At the HSE06 hybrid DFT level, Cu₂SnTe₃ (space group Cm, #8) (remark: doubtful: the average over energy may be far from the value at the Fermi level itself, and can even change the other way) shows a density of states within about 0.4 eV of the Fermi level of 0.045 states/eV per atom.
According to r2SCAN+SOC, Hg substituting for Ag in Mg3La4Ag (space group P4/mmm) (1 in 4) has a density of states within about 0.4 eV of the Fermi level of 0.996 states/eV per atom.